DFT results

Formula & Symmetry & Case & Method & Magnetic moment [μB per atom] \\
\hline
FePtF6 & P-31c & spins ferromagnetic & rev-vdW-DF2 & 0.50 \\
FeVAs2O8F2 & P-1 & - & r2SCAN & 0.36 \\